rMS-RPBEl predicts that In4N2PAs [Pmm2] (at 3 GPa) has a calculated E_g of 0.0 eV.
As measured, USi3 (Pm-3m) has a band gap of 0 eV (cubic, metallic, no gap). OFR2 predicts that USi3 [Pm-3m, #221] has a calculated E_g of 0.0 eV.
PBE0-1/3 predicts that LiHg2TlTe4 [P1, #1] has a calculated E_g of 1.6 eV.
r2SCAN0 predicts that Zr2TiS3Se3 [R3, #146] (+1% [11-20] uniaxial strain, lateral dimensions fixed) has a calculated E_g of 1.9 eV.